Simulation summary

At the LDA level, SnGe2SSe5 in Cm (remark: doubtful: it includes the strain energy of another functional's geometry) shows an E_form of -0.2 eV/atom.
At the r2SCAN level, Zr3Mo5 in Im-3m shows an E_form of 0.1 eV/atom.
At the LDA level, CaMg2Ir in Cmcm (remark: doubtful: it includes the strain energy of another functional's geometry) shows an E_form of -0.3 eV/atom.
According to r2SCAN, MgPb3S4 in C2/m has an E_form of -0.9 eV/atom.
At the PBEsol level, FrLiHgTe2 in I-4m2 shows an E_form of -0.8 eV/atom.
According to HSE06, CuMn2IO6 in R3 (remark: doubtful: it includes the strain energy of another functional's geometry) has an E_form of -0.9 eV/atom.
At the RPA@r²SCAN level, V3MoCo3Al in P-6m2 shows an E_form of 0.1 eV/atom.
At the RPA@r²SCAN level, Ta5Os in Cmmm shows an E_form of -0.2 eV/atom.
According to MACE-MPA-0 (machine-learned potential), Al4SnSb2Se in I-42m has an E_form of -0.2 eV/atom.
According to LAK, Cs2NbO3F in I4mm has an E_form of -2.9 eV/atom.
At the PBEsol level, Hg4AgAl3 in P4/mmm shows an E_form of 0.1 eV/atom.
At the MACE-MPA-0 (machine-learned potential) level, Zr4PbC2Se in P-6m2 shows an E_form of -0.9 eV/atom.
According to PET-OMat-S (machine-learned potential), TaNbPt4 in P-3m1 has an E_form of -0.3 eV/atom.
According to SCAN+rVV10, MnCu3 in Pm-3m (remark: not the ground state) has an E_form of 0.0 eV/atom.
At the HSE06 level, Pt2Ti3Si4 in P3m1 shows an E_form of -0.5 eV/atom.
According to vdW-DF2, SrHfS3 in R-3 (remark: doubtful: it includes the strain energy of another functional's geometry) has an E_form of -2.1 eV/atom.
According to PET-OMAD-S (machine-learned potential), Ag7In in Fmmm has an E_form of 0.0 eV/atom.
According to LDA, La3Si2C2 in I4/mmm has an E_form of -0.3 eV/atom.
According to r2SCAN, La4RuAg3 in Pmm2 has an E_form of -0.3 eV/atom.
According to SevenNet-l3i5 (machine-learned potential), Ba2AsVN4 in P4mm has an E_form of -0.5 eV/atom.
According to LAK, CsRbV2N4 in F-43m (remark: doubtful: it includes the strain energy of another functional's geometry) has an E_form of -1.0 eV/atom.
According to BLYP, Zr2Fe2Cu in C2/c (remark: doubtful: it includes the strain energy of another functional's geometry) has an E_form of -0.1 eV/atom.
At the r2SCAN level, CsNaBr2 in P4/nmm shows an E_form of -2.0 eV/atom.
According to HSE06, LiNbRuGe in F-43m has an E_form of -0.6 eV/atom.